With r²SCAN, we obtain for YRh4In6 (space group I-42m, no. 121) an optical absorption per unit volume of a small spherical particle in water between 400 and 700 nm of 20 μm²/μm³ and an optical absorption per unit volume of a small spherical particle in water between 700 and 1350 nm of 5.7 μm²/μm³.